Computed values

CeCu2Si2, (100) thin film, thickness ~8 Å, Nd replacing the outermost Ce atoms by DFT-PBEsol -> theoretical VBM–CBM gap 0.00 eV
Sc4Bi2O (I4/mmm), (100) surface, 4.3 Å film by DFT-HSE06 -> theoretical VBM–CBM gap 0.00 eV
AgSnBi (I4mm), (100) surface plane, 6.7 Å thick film by DFT-r2SCAN -> theoretical VBM–CBM gap 0.00 eV
Sc2CoSiGe (C2/m), (010) surface plane, 7.9 Å thick film by DFT (LDA) -> theoretical VBM–CBM gap 0.00 eV
RuBiO4 (P21/c), (001) surface plane, 3.7 Å thick film by DFT-HSE06 -> theoretical VBM–CBM gap 0.00 eV
Sr2OsRhO6 (R-3) by WC -> theoretical VBM–CBM gap 0.00 eV
Nb3Al2 (P4/mbm), (100) surface plane, 10.4 Å thick film by DFT-HSE06 -> theoretical VBM–CBM gap 0.00 eV
IrPtSn4 (P4/mmm), (101) surface plane, 7.4 Å thick film by DFT-r2SCAN -> theoretical VBM–CBM gap 0.00 eV
La3ScO6 (R3) by r²SCAN-L (remark: doubtful: the cell isn't fully relaxed) -> theoretical VBM–CBM gap 4.21 eV
Ti4CSb2 (I4/mmm), (001) surface plane, 21.0 Å thick film by DFT-HSE06 -> theoretical VBM–CBM gap 0.00 eV
K2BF6 (Cm), (010) surface plane, 5.2 Å thick film by DFT-r2SCAN -> theoretical VBM–CBM gap 0.00 eV
IrBiSe (P213), (001) surface, 9.4 Å film by HSE12s+SOC -> theoretical VBM–CBM gap 0.35 eV
Rh2ZnGe (Fm-3m), (110) surface plane, 8.4 Å thick film by HSE12s -> theoretical VBM–CBM gap 0.00 eV
ZrAuCu (I4mm) by DFT-PBEsol -> theoretical VBM–CBM gap 0.00 eV
TaGaOCl4 (C2) by HISS+SOC -> theoretical VBM–CBM gap 3.07 eV
calcium orthosilicate (C2/c), (001) surface plane, 14.9 Å thick film by DFT-HSE06 -> theoretical VBM–CBM gap 5.55 eV
ordered InGaS2.5Se0.5 (C2) by DFT-r2SCAN -> theoretical VBM–CBM gap 0.54 eV
MgTi2O4 (Cmcm) by DFT-r2SCAN -> theoretical VBM–CBM gap 0.00 eV
Cu2VSe4 (P-42m) by HSE06+D3(BJ) -> theoretical VBM–CBM gap 0.00 eV
half-Heusler YbPdBi, (110) surface plane, 4.7 Å thick film by BLYP (remark: 4f levels left out) -> theoretical VBM–CBM gap 0.00 eV
Hf2CoSi2 (C2/m) by DFT-HSE06 -> theoretical VBM–CBM gap 0.00 eV
GaBAl6N4As4 (P1) by DFT-HSE06 -> theoretical VBM–CBM gap 0.66 eV
PbFCl-type gadolinium oxide chloride, (100) surface plane, 5.8 Å thick film by DFT-HSE06 -> theoretical VBM–CBM gap 4.85 eV
chromium dinitride (P-6m2) by DFT-HSE06 -> theoretical VBM–CBM gap 0.51 eV